NiHfCl6 [No. 148] by r²SCAN+U, at 300 K with vibrations => r2SCAN+U volume at room temperature including vibrational effects 23.44 Å³/atom